When half-Heusler LiMgBi [F-43m] is calculated with r2SCAN+rVV10, the computed hydrostatic band-gap deformation potential (∂E_g/∂ ln V) is -4.53 eV, the band gap pressure coefficient is 127.1 meV per GPa and the computed dE_g^dir/d ln V is -4.53 eV.

We ran r2SCAN+U on cubic O4SiV2 [Fd-3m] and found that its computed hydrostatic band-gap deformation potential (∂E_g/∂ ln V) is 2.22 eV, its band gap pressure coefficient is -10.9 meV per GPa, its computed dE_g^dir/d ln V is 2.22 eV and its relative gain in the moments on expanding the lattice by 1% in volume is 0.28 %.

We ran r2SCAN+U on monoclinic NiO2Y [C2/m] and found that its computed hydrostatic band-gap deformation potential (∂E_g/∂ ln V) is -0.41 eV, its band gap pressure coefficient is 3.4 meV per GPa, its computed dE_g^dir/d ln V is -0.22 eV and its relative gain in the moments on expanding the lattice by 1% in volume is 0.14 %.